Computed values

Formula	Case	Functional	Remark	Trap level E$_{t}$(+1/-1) above E$_{V}$ of monoclinic HfO$_{2}$ [eV]
H interstitial near the m-HfO$_{2}$(001)/a-SiO$_{2}$ interface	on the a-SiO$_{2}$ side, 4.4 Å from interface 2, bonds: 1 O at charge +1, 1 Si at charge -1	HISS	one site in one model; its depth differs with its charge; the same calculation in HSE06 missed its lab check	4.29